Simulation summary

formula	space group	system	theory	result
cadmium indium telluride (Cd4In2Te7)	#5	-	HSEsol	volume 34.4 Å³ per atom
Ag2HgSnSe2S2	#5	-	HSE06	calculated band gap 0.75 eV
HfV2N3	Immm	(010) surface	r2SCAN	work function 2.61 eV
magnesium gallium sulfide (Mg2Ga3S6)	#1	-	HSE06	net moment 0.00 μB per atom
rubidium scandium telluride (RbScTe2)	#140	-	r²SCAN+rVV10	energy of formation -1.34 eV per atom
barium yttrium oxide (Ba2Y3O6)	#12	-	a learned potential, on a structure that the potential relaxed and DFT didn't	volume by a learned potential, on a structure that it relaxed and DFT didn't 17.49 Å³ per atom; formation energy by a learned potential, on a structure that it relaxed and DFT didn't -3.390 eV per atom; energy above rivals by a learned potential, on a structure that it relaxed and DFT didn't 150 meV per atom
scandium tungsten rhenium nitride (Sc2WRe5N12)	#38	-	r2SCAN	net moment 0.00 μB per atom
Cd4Zn12S15	I-43m	-	r²SCAN+rVV10	volume 20.2 Å³ per atom